First-principles data

Within mBEEF, a neutral Ba monovacancy (V(Ba)) in Ba₂SrAu₆ (No. 162) (27-atom host supercell) (remark: doubtful: the average over energy may be far from the value at the Fermi level itself, and can even change the other way) is found to have a density of states within about 0.4 eV of the Fermi level of 0.278 states/eV per atom. Within PBEsol, a Ga-for-Cd substitution (Ga(Cd)) (site 2 of 4) in Cd₄GeSe₆ (No. 9) (1 in every 16 substituted) is found to have a substitution energy of 0.69 eV. Within HSE06, Zr substituting for Y in Mg3Y3Ir2Zn (P31m) (1 in 9) is found to have a density of states within about 0.4 eV of the Fermi level of 0.557 states/eV per atom. Within r²SCAN+D3(BJ)-ATM, SrRu₂SiP (No. 107) is found to have a volume of 17.7 Å³/atom. ScNbFeGe₂ (No. 12) was studied in MACE-MPA-0 (machine-learned potential), where its bulk modulus equals 127 GPa. Ge3Se2O4 (P1) was studied in r²SCAN, where its electron effective mass equals 0.36 m_e. gallium(II) sulfide (GaS) (No. 140) was studied in HSE06, where its calculated band gap equals 0.72 eV. In experiments on GaS (phase not stated), the band gap is 2.53 eV (single crystal, 298 K, indirect). a Rb₂RuI₆(111) slab (No. 225) (6.4-Å-thick slab) was studied in PBEsol+DMFT, where its largest lasting moment of a d shell in the paramagnet equals 1.839 μB and its largest instantaneous moment of a d shell equals 2.198 μB. Within PBEsol, a Pt-for-Fe substitution (Pt(Fe)) in Mn₃FeB₄ (No. 6) (1 in every 4 substituted) is found to have a density of states within about 0.4 eV of the Fermi level of 0.547 states/eV per atom, a spin polarisation near the Fermi level of -14.30 %, a net spin moment of the cell of 25.64 μB and a largest spin moment on one atom of 1.771 μB. Within rev-vdW-DF2, a SrNiGe₃(100) slab (No. 107) (4.3-Å-thick slab) is found to have a density of states within about 0.2 eV of the Fermi level of 0.724 states/eV per atom. Within PBEsol, tricopper silicide (Cu₃Si) (No. 59) is found to have a lattice constant a of 4.077 Å, a lattice constant b of 5.117 Å and a lattice constant c of 4.424 Å. A sheet of InSb3S6 (Cmc21) (1 layer) was studied in rVV10 (remark: doubtful: two programs disagree under rVV10), where its hole mass (harmonic mean over directions) equals 1.511 m_e.